When a neutral O vacancy (V_{O}) (next to 1 Hf and 2 Mo) in orthorhombic HfMoO4 [No. 65] (24-atom cell) is calculated with TM (remark: doubtful: the average over energy may be far from the value at the Fermi level itself, and can even change the other way), the spin polarisation in the vicinity of the Fermi level is 88.12 %. We ran rVV10 on Ti on the Nb site (Ti_{Nb}) (site 3 of 3) in hexagonal NbSe2 [No. 187] (1 in 12) and found that its spin polarisation in the vicinity of the Fermi level is 0.59 %.